Computed values

When Al on the Ga site (Al_Ga) (5-fold site) in Ga3K (F222) (1/18 substitution) is calculated with DFT-HSE06 (remark: doubtful: it includes the strain energy of another functional's geometry), the substitutional energy is 0.3 eV.

We ran HSE03 on Fe3Tl2S4 (Ibam) and found that its near-Fermi-level density of states (DOS, window half-width ≈ 0.4 eV) is 0.412 states/eV per atom.

We ran PET-OMAD-S (machine-learned potential) on Sr8BaAs6 (R-3) and found that its bulk modulus K is 33 GPa.

When a neutral Cd-site vacancy (V_Cd) (site 4 of 4) in Zn3Cd4MgS8 (Pm) (vs. pure elements, 32 atoms/cell) is calculated with DFT-r2SCAN, the E_form is 4.5 eV.